Computed values

cubic Laves phase ScCo2 by DFT (PBE) -> spin moment of Sc 0.24 μB, spin moment of Co 1.12 μB